Computed values

* BMoW in Cmcm, orthorhombic: DFT (r2SCAN) volume 12.2 Å³ per atom
* cotunnite-type CaH2 in Pnma, orthorhombic: DFT (r2SCAN) net moment 0.00 μB per atom
* I3OP in P21/m, monoclinic: hybrid DFT (HSE06) calculated least direct gap 2.65 eV
* AgBr3Rb in C2/m, monoclinic: r²SCAN+rVV10 density 4.74 g/cm³, cohesive energy 2.73 eV/atom, states at Fermi level 0.212 per eV per atom